Simulation summary

Formula, Symmetry, observed, Functional, Formation energy [eV per atom]
TlPbSCl, "Cmcm, no. 63", -, r2SCAN+rVV10, -0.91
CaBiH, P4/nmm, -, r²SCAN, -0.59
AlSbF6, "R-3, no. 148", -, r²SCAN, -3.07
Mg3SiN, "Pm-3m, no. 221", -, r2SCAN+rVV10, -0.45
LaPd5, "P6/mmm, no. 191", -, r²SCAN, -0.59
lead(II) selenite (PbSeO3), "R3m, no. 160", PbSeO3 (P21/m): formation enthalpy -127.3 kcal/mol (298 K), r2SCAN+rVV10, -1.12
Lu2CBi, P63/mmc, -, r2SCAN+rVV10, -0.78
lithium azide (LiN3), "C2/m, no. 12", formation enthalpy 2.6 kcal/mol (298 K), r2SCAN+rVV10, -0.21
ScRh(BO3)2, "R-3, no. 148", -, r2SCAN+rVV10, -2.55
LiSbN2, "Pmc2_1, no. 26", -, r2SCAN+rVV10, -0.09
K2MgZnP2, Pmmn, -, HSE, -0.55
MoTcRh2, "I4/mmm, no. 139", -, r²SCAN, -0.16
Cs2Ni3S4, Fddd, -, r²SCAN, -0.90
PdRhO2, R-3m, -, r²SCAN, -0.74
Zr2B2S, "P6_3/mmc, no. 194", -, r2SCAN+rVV10, -1.39
In2TeSe, R-3m, -, r²SCAN, -0.45